First-principles data

r²SCAN+rVV10 predicts that bis(cyclopentadienyl)dihydridomolybdenum adsorbed on bare Cu(111) (0.88 nm² cell) has a shortest distance from the molecule's H to the surface's Cu of 1.77 angstrom, a maximum Mo-H bond elongation upon adsorption of 6 % and a total Bader charge of the adsorbed molecule of 0.08 e.